Mg3AuZn2 (110) surface (P4/mmm, no. 123), 9.3 Å film / PBEsol (remark: doubtful: the cells may differ in a second way, such as a distortion that only some of them made, so their differences needn't come from the stated change) / surface energy 0.8 J m-2
AuAg3 (Cmcm), (001) surface, 4.7 Å film / r²SCAN / density of electronic states g(E) within roughly 0.2 eV on either side of the Fermi level 0.264 states/eV per atom
IrRh2NiAl4 (Amm2, no. 38) / r²SCAN / volume 13 Å³ per atom
Ti3Sn (Pm-3m, no. 221) / LDA / density of electronic states g(E) within roughly 0.4 eV on either side of the Fermi level 1.549 states/eV per atom
Pd2AsTe (P21/c) / PBEsol / density of electronic states g(E) within roughly 0.4 eV on either side of the Fermi level 0.470 states/eV per atom
BiSeI (bismuth selenoiodide) (P21/m, no. 11), two-dimensional crystal, 1 layer / TASK / E_vac − E_VBM 6.4 eV; vs experimental value: BiSeI (Pnma): ionisation energy 6.3 eV (approximate, BiOI contamination on sample surface)
brownmillerite-type dicalcium aluminate, mercury-on-aluminum substitution (4-fold site), 1 in 8 / MGGAC (remark: doubtful: the moment doesn't fit the electron count, so bands are partly filled on this k-mesh) / total magnetic moment per cell 0.777 μ_B / maximum spin magnetic moment on a single atom 0.119 μ_B
CsFeCl4 (cesium tetrachloroferrate(III)) (Pnma, no. 62) / PBEsol+U+SOC / maximum spin magnetic moment on a single atom 4.046 μ_B / maximum absolute site-resolved orbital moment m_orb 0.036 μ_B
Zr5Ge3 (P63/mcm, no. 193), titanium-on-zirconium substitution (15-fold site), 1 in 20 / PBEsol / density of electronic states g(E) within roughly 0.4 eV on either side of the Fermi level 0.561 states/eV per atom
Sc2IrO6 (P42/mnm), neutral F interstitial, 36-atom cell / r²SCAN / largest displacement magnitude among host-lattice atoms 0.411 Å
Sb3Te2S (P-3m1, no. 164), neutral boron at an interstitial site, 48-atom cell, from the pure elements / SCAN+rVV10 (remark: doubtful: it includes the strain energy of another functional's geometry) / formation energy 2.4 eV
Ga4BP5 (R3m, no. 160), neutral phosphorus vacancy defect (site 1 of 5), 40-atom cell / TM / total magnetic moment per cell 0.916 μ_B / maximum spin magnetic moment on a single atom 0.249 μ_B
Rb3WO3F3 (R3, no. 146), arsenic-on-oxygen substitution, 1 in 9 / PBEsol / energy of substitution 5.7 eV
InGeS3, Te substituting for S in a sheet, 4.17% Te / LDA (remark: doubtful) / EA 4.8 eV
Al2Te2ClI (Cm), Hg substituting for Al (next to 1 Cl), 1 in 12 / rVV10 (remark: doubtful: this method may have relaxed the cell to another structure than the given one) / total magnetic moment per cell 0.124 μ_B / maximum spin magnetic moment on a single atom 0.022 μ_B
TiPdNi4 (F-43m, no. 216), neutral palladium-on-titanium antisite defect, 24-atom cell / HSE06 / density of electronic states g(E) within roughly 0.4 eV on either side of the Fermi level 0.629 states/eV per atom
Ti4Mo3, film with its surfaces parallel to the (10-11) planes, about 11 Å thick ({433} on the underlying cubic axes), with Ta for the outermost Ti / PBEsol / density of electronic states g(E) within roughly 0.2 eV on either side of the Fermi level 1.512 states/eV per atom
CuMoO4-III (P-1), Sb substituting for Cu, 1 in 4 / optB88-vdW+U (remark: not the ground state) / total magnetic moment per cell 0.000 μ_B / maximum spin magnetic moment on a single atom 0.000 μ_B
ScZrRuCo (110) surface (P4mm, no. 99), 4.5 Å film / r²SCAN / density of electronic states g(E) within roughly 0.2 eV on either side of the Fermi level 0.951 states/eV per atom / spin polarization near EF -26.17 %
SiGe2N4 (010) surface (P21/m, no. 11), 7.6 Å film / optB86b-vdW / E_vac − E_VBM 6.0 eV
Pb4S3Se (001) surface (P21/m, no. 11), 11.9 Å film / MS2 (remark: doubtful: it includes the strain energy of another functional's geometry) / surface energy 0.2 J m-2
MnB4O7 (manganese tetraborate) (Cmcm, no. 63) / EV93 / maximum spin magnetic moment on a single atom 4.546 μ_B
Rb2K2BeAs2 (11-20) surface (R-3m, no. 166), 11.4 Å film / PBEsol / EA 2.1 eV
Hf2IrPd (Cmcm), (010) surface, 9.6 Å film / HSE06 / work function 3.7 eV